Simulation summary

Crystal  Case  Functional  Remark  ²⁷Al C_Q [MHz]  Atomic spin population (Voronoi partitioning) [electrons]
wurtzite aluminum nitride  silver replacing aluminum, charge +1, spin 3/2, about C3v symmetry, nucleus: Al with 4 N at 1.87 to 1.89 Å, 3.17 Å from the atom with the most spin, mean of 6 alike  PBEsol on HSE06 geometries  -  -2.82  0.007
theta-alumina  hydrogen interstitial complexed with nitrogen replacing oxygen, charge +1, spin 1/2, on the O site with 3 Al at a mean 1.79 Å, about C1 symmetry, nucleus: Al with 3 O at 1.72 to 1.85 Å and 1 N at 1.82 Å, 1.82 Å from the atom with the most spin  r2SCAN on HSE06 geometries  this charge is never the stable one  12.9  0.003